Calculated properties

Q: What does r2SCAN with HSE06 band edges give for Nd on Tb's site in Tb3CuSnS7 (space group P63) (in the growth that favours it most) (remark: further charges may be stable)?
A: The defect formation energy at mid-gap is 0.01 eV.

Q: What does r2SCAN+rVV10 with HSE06 band edges give for a Cd vacancy defect in CdZnSe2 (cadmium zinc selenide) (space group P-4m2, no. 115) (in the growth regime where the defect forms most readily) (remark: further charges may be stable)?
A: The defect formation energy at mid-gap is 1.44 eV.